DFT results

* In₆NSbP₂As₂ (Cm, monoclinic): PET-MAD-S 1.6 (machine-learned potential) ΔE_f -0.18 eV atom⁻¹
* mercury zinc telluride (HgZnTe₂) (I4̄2d, tetragonal), (110) surface plane, 11.1 Å thin film: hybrid DFT (HSE06) calculated lowest direct bandgap 1.690 eV
* Hf-Pd-Bi compound Hf₂Pd₉Bi (P4/mmm, tetragonal), neutral missing Pd atom (site 3 of 4), supercell size: 24 atoms: DFT (r2SCAN) electronic density of states near the Fermi level (within about 0.4 eV) 0.346 states/eV per atom
* yttrium scandium nitride (YSc₄N₅) (I4/m, tetragonal), (100) surface plane, 7.2 Å thin film: hybrid DFT (HSE06) electron affinity (EA) 2.31 eV